Computed values

rev-vdW-DF2 gives an ordered monolayer of the phosphonic acid C6H2F5O3P (R-PO(OH)2 → RPO3H* + ½ H2, R = pentafluorophenyl) on clean platinum (111) surface (grafting density 3 molecules/nm², 1 per simulation cell) (remark: this kind of calculation missed its lab check; such changes were mostly too negative) a work function difference (coated minus uncoated) of -0.37 eV.

r2SCAN+rVV10 gives indium and gadolinium co-doped AlN, rocksalt phase, at 4.17% and 4.17% of the cation sites, respectively (stress-free, Al44In2Gd2N48 SQS supercell, one configuration) an average Bader charge of Al of 2.54 e, an average Bader charge of Gd of 1.88 e, an average Bader charge of In of 1.73 e and an average Bader charge of N of -2.47 e.

LAK on r2SCAN geometries gives InGaZnO4 (R3m) with [La_Ga] = 7.7×10²⁰ cm⁻³ (6.25% of all Ga sites) (gallium and zinc occupying different crystal layers, neutral dopant superlattice, r2SCAN cell parameters of the undoped host, SOC excluded) (remark: not checked against measurements) a root-mean-square matrix element for electron scattering by dopants, multiplied by the cell volume, at wavevector transfer 0.60 Å⁻¹ and 1.09 eV from the band edge of 44 eV Å³.

r2SCAN ΔSCF on r2SCAN+rVV10 geometries predicts that a C atom (bonded to 3 H and Si) of intact adsorbed SiMeCl3 on Ru(0001) with one hcp-bound O atom per four top-layer Ru atoms (2×2 periodicity) (adsorbed at a surface density of 0.99 × 10¹⁴ per cm²) (remark: not checked against measurements; at best metastable, as a reacted form is lower) has a core-level C 1s binding-energy shift (relative to C bonded to 3 H and Si in gaseous SiMeCl3, after adding the adsorbate-free surface's work function) of -0.93 eV, an initial-state part of the C 1s shift (relative to C bonded to 3 H and Si in gaseous SiMeCl3, after adding the adsorbate-free surface's work function) of 0.60 eV and a final-state (screening) part of the C 1s shift (relative to C bonded to 3 H and Si in gaseous SiMeCl3, after adding the adsorbate-free surface's work function) of -1.53 eV.

r2SCAN+rVV10 gives GaN (wurtzite), Sr content 8.33% and Sn content 8.33% of cation sites (0 GPa, Ga40Sr4Sn4N48 quasirandom supercell, single configuration, one polar domain) (remark: not checked against measurements) an elastic constant C11 of 294 GPa, an elastic constant C12 of 124 GPa, an elastic constant C13 of 100 GPa, an elastic constant C33 of 315 GPa and an elastic constant C44 of 78 GPa.

r2SCAN gives the Re_Al defect in aluminum arsenide a distance between Re and its nearest neighbor As in the +2 charge state of 2.42 angstrom, a magnitude of the Re displacement from its lattice site for defect charge +2 of 0.05 angstrom, a distance between Re and its nearest neighbor As in the +1 charge state of 2.43 angstrom, a magnitude of the Re displacement from its lattice site for defect charge +1 of 0.04 angstrom, a distance between Re and its nearest neighbor As in the 0 charge state of 2.42 angstrom and a magnitude of the Re displacement from its lattice site for defect charge 0 of 0.02 angstrom.

DD-PBE0 on HSE06 geometries predicts that Li on Ga's site next to a vacancy of O in beta-Ga2O3 [C2/m] (charge +2, spin 1, on the Ga site with 4 O at a mean 1.84 Å and the O site with 3 Ga at a mean 1.91 Å, about Cs symmetry, nucleus: Ga with 6 O at 1.94 to 2.12 Å, 3.45 Å from the atom with the most spin, mean of 2 alike) (remark: the isotropic part lacks core polarization) has a Fermi contact term for ⁶⁹Ga of -5.95 MHz and a dipolar hyperfine coupling T(⁶⁹Ga) (A∥ = A_iso + 2T) of 0.22 MHz.

LAK on r2SCAN geometries gives InGaZnO4 (R3m) with [W_Zn] = 7.7×10²⁰ cm⁻³ (6.25% of all Zn sites) (Ga–Zn layer-segregated crystal, periodically repeated neutral dopant, fixed undoped r2SCAN cell, 3m-symmetric site, no spin–orbit coupling) (remark: the same calculation in HSE06 missed its lab check) a calculated Eg(charged) − Eg(neutral) for the undoped host with as many extra electrons in jellium of 0.020 eV, an increase in the optical gap ΔEg,opt (undoped host, equal electron density in jellium) of 1.433 eV, an electron optical effective mass (undoped host, same electron concentration, jellium background) of 0.496 m_0 and an unscreened plasma frequency of the undoped host with the same number of electrons in a jellium background of 2.06 eV.

PBEsol predicts that the band of the bend of OH bonded to In and Zr (the 3rd highest in wavenumber of 3 such; one mode per cell) at the reacting site after the step O-ZrCl3* + H2O → O-ZrCl2(OH)* + HCl (earlier: ZrCl4 binds at O-H and loses Cl as HCl) on amorphous InGaZnO4 slab bearing 6.9 OH per square nanometer of surface (supercell cross-section 1.2 nm²) (remark: not checked against measurements; one small patch, and a learned potential made the glass; other bonds also changed, which the equation doesn't show; the product may have lower forms) has an IR intensity per cell with the field normal to the surface of 14 km/mol.

r2SCAN+rVV10//rev-vdW-DF2 predicts that the reaction IrCp(CO)2(g) + 11/4 O3(g) → Ir(s) + 3/4 CpH(g) + 5/4 CO2(g) + 2 CO(g) + 11/4 O2(g) + 1/4 H2O(g) (remark: this method missed its lab check, putting depositions too far uphill) has a ZPE-uncorrected reaction energy (electronic energies only) of -9.30 eV, a ΔG at 200 °C with each gas at 1 bar of -11.59 eV, a ΔG at 300 °C with each gas at 1 bar of -12.05 eV and a ΔG at 400 °C with each gas at 1 bar of -12.51 eV.

HSE06 at r2SCAN's lattice predicts that N on O's site next to Sc on Hf's site in HfO2 [Pca21] (charge 0, at a 3-fold site of O, C1 symmetry) has a d(N–O) at the defect of 1.493 angstrom.

DLPNO-CCSD(T)/CBS//B3LYP-D4 plus ωB97M-V/SMD solvation predicts that the aqueous reaction HOCl + SiH3(GeH3) → HCl + SiH2(OH)(GeH3) (undissociated molecules at 1 mol/L in pure water, no explicit solvent) (remark: checked against only a few measurements) has a Gibbs free energy change for the reaction at 25 °C of -328.5 kJ mol⁻¹.

HSE06 + transition-state theory with a kT/h prefactor gives a near-interface Ge dangling bond with two Si and one Ge back-bonds at SiO2 on strain-relaxed Si0.75Ge0.25(001) (1.4 Å into the Si0.75Ge0.25 from interface 1, total charge 0, reaction: Ge• + H2O → Ge-OH + H) (remark: one path at one site in one model; the bonds that change differ from those named; the released atom ends up bonded, not free; more than one step, with one saddle converged; the products have a lower arrangement; not checked against measurements) a log10(k_reverse [s⁻¹]) at 125 °C, incl. ZPE of 2.3 and a log10(k_reverse [s⁻¹]) at 400 °C, incl. ZPE of 6.9.

HSE06 gives Cl on O's site next to Hf on Zr's site in monoclinic ZrO2 [P21/c] (charge 0, spin 1/2, on the O site with 3 Zr at a mean 2.09 Å, about C1 symmetry, nucleus: Hf with 6 O at 2.03 to 2.34 Å and 1 Cl at 2.42 Å, part of the defect, 4.63 Å from the atom with the most spin) (remark: hardly checked against measurements for such a metal; the isotropic part lacks core polarization) a ¹⁷⁷Hf A-tensor eigenvalue of smallest magnitude of 1.21 MHz, an intermediate-magnitude principal value of the ¹⁷⁷Hf hyperfine tensor of 1.26 MHz and a largest-magnitude principal value of the ¹⁷⁷Hf hyperfine tensor of 1.61 MHz.

rev-vdW-DF2 gives the band of the umbrella of CH3 bonded to N (2 modes per cell) at the reacting site after the step O-HfCl3* + Me2NNH2 → O-HfCl2(NHNMe2)* + HCl (earlier: HfCl4 binds at O-H and loses Cl as HCl) on α-cristobalite SiO2(101) with 4.9 single silanols per nm² (1.6 nm² cell) (remark: such values missed their lab check in r2SCAN+rVV10; the product may have lower forms) an intensity-weighted ⟨ν̃_harm⟩ of 1389 1/cm.

HSE06 gives the Ca_Al defect in α-aluminum oxide (charge +2, spin 3/2, about C3 symmetry, nucleus: Al with 6 O at 1.80 to 2.13 Å, 2.13 Å from the atom with the most spin, mean of 3 alike) (remark: the ground state is unsure; the isotropic part lacks core polarization) an aluminum-27 A-tensor principal value closest to zero of -7.98 MHz, a ²⁷Al principal hyperfine constant Aii (middle in magnitude) of -8.60 MHz and a principal ²⁷Al hyperfine coupling of largest magnitude of -8.81 MHz.

PBE0-D3(BJ)//ωB97X-D3(BJ) gives gaseous TaCl4(hfac) (name: tetrachloro(hexafluoroacetylacetonato)tantalum) (remark: not checked against measurements) an IP_vert of 10.26 eV, an ionization energy (adiabatic) of 9.78 eV, a vertical first electron affinity of 2.89 eV, an adiabatic electron affinity (AEA) of 3.42 eV and a vertical photodetachment energy of the anion of 4.03 eV.

HSE06 predicts that the Pt_Si–Ga_Si pair in silicon (charge 0, spin 1/2, about Cs symmetry, nucleus: Si with 3 Si at 2.34 to 2.36 Å and 1 Pt at 2.35 Å, 2.35 Å from the atom with the most spin) has a ∫(ρ↑ − ρ↓) dV over the atom's Voronoi cell of 0.211 electrons, a Ns↑ − Ns↓ in the atom's PAW sphere of 0.011 electrons and a p-orbital spin population in the atom's PAW sphere of 0.080 electrons.

r2SCAN+rVV10 predicts that the reaction SiCl4 → SiCl3* + Cl* (dissociative adsorption) on anatase TiO2(101), bare (slab area 1.16 nm² per cell) (remark: so low a frequency is only rough) has an imaginary wavenumber of the transition state (lower limit) of 100 1/cm.

r2SCAN on HSE06 geometries gives the Mo_Al defect in aluminum nitride (charge 0, spin 1/2, about Cs symmetry, nucleus: N with 3 Al at 1.87 to 1.89 Å and 1 Mo at 1.98 Å, 1.98 Å from the atom with the most spin, mean of 2 alike) (remark: the ground state is unsure; the sign means little, as η is near 1) a CQ(¹⁴N) of -0.47 MHz.

r2SCAN+rVV10//rev-vdW-DF2 predicts that the reaction Al(CH3)(Cp)* → Al(Cp)* + CH3* on Al/Cu-terminated θ-CuAl2(101) (remark: this method puts whole depositions too far uphill) has a reaction energy E_rxn, non-interacting separate adsorbates of -0.11 eV.

HSE06-D3(BJ)//r2SCAN+rVV10 gives the reaction Sc* + 3 F* + 2 iPrOH(g) → Sc vacancy + ScF(OiPr)2(g) + 2 HF(g) at a top Sc atom (originally bonded to 5 F) on 5-coordinated surface site of ScF3 (100) (1.62 nm^2 surface supercell) (remark: r2SCAN+rVV10 missed its lab check on which materials etch; includes a rearrangement of the surface; the vacancy's form may be peculiar to r2SCAN+rVV10) an overall energy of reaction per atom etched of 6.75 eV.

r2SCAN+rVV10 predicts that the etch step (*Ge)(*GeH)2GeH + Br(g) → (*Ge)(*GeH)2Ge• + HBr(g) (Br• taking H) on (110)-oriented germanium in which every top surface atom carries one H atom (supercell cross-section 1.36 nm²) (remark: this method missed its lab check on barriers; a barrierless path may exist; a higher saddle may lie on the way; a lower path may exist; other bonds change too; semilocal DFT tends to lower or remove radicals' barriers; the etchant has already bound at the start; the saddle covers only part of the step; the saddle may be that of another motion) has a reverse barrier from the adsorbed products of 0.45 eV.

r2SCAN ΔSCF predicts that an O atom (neighbours Zn at 2.08 Å (which has 5 O), In at 2.10 Å (6 O), In at 2.14 Å (6 O), In at 2.30 Å (6 O)) in amorphous 4:1:1 indium-gallium-zinc oxide (quenched structure 5, no defects) (remark: not checked against measurements; a learned potential made the glass) has an O 1s core-level shift (CLS) from the mean O binding energy in the pristine film of -0.34 eV.